First-principles data

Within GGA-PBEsol, Co6Nb6Ta (R-3m) (+1.5% equibiaxial strain in (10-10)) is found to have a volume of 14.1 Å³ per atom.